Simulation summary

| formula | symmetry | system | method | remark | quadrupole coupling eQVzz/h of ⁵⁵Mn [MHz] |
|---|---|---|---|---|---|
| c-BN | - | Mn on the B site (Mn(B)), charge +2, spin 1, about Td symmetry, nucleus: Mn with 4 N at 1.73 Å, part of the defect and with the most spin | HSE06 | not checked against measurements | 0.00 |
| wurtzite GaN | P63mc | In on Ga's site next to Mn on Ga's site, charge +2, spin 1, about C1 symmetry, nucleus: Mn with 4 N at 1.78 to 1.82 Å, part of the defect and with the most spin | DD-PBE0 on HSE06 geometries | not checked against measurements | -9.84 |